| Crystal | Case | Method | Remark | Lower end of the Ru–Ru bond-length range [angstrom] | Largest bonded Ru–Ru distance [angstrom] | Ru(surface)-Ti(adsorbate) bond distance [angstrom] |
|---|---|---|---|---|---|---|
| uncovered (0001) face of ruthenium | surface Ru atom (bonded to 9 Ru, and to Ti of the adsorbate; level with the adsorbate-free surface's top heavy atom) beside the adsorbed product of the step TiCl4 → TiCl3* + Cl*, adsorbed at a surface density of 0.99 × 10¹⁴ per cm² | r²SCAN+rVV10 | the product may have lower forms | 2.59 | 2.73 | 2.17 |